Within LDA, HfO2 (Pbca, #61) (remark: doubtful: it includes the strain energy of another functional's geometry) is found to have a ΔE_f of -4.0 eV atom⁻¹. Measurements on HfO2 (phase not stated) find a formation enthalpy of -271 kcal/mol, or -3.92 eV/atom (298 K).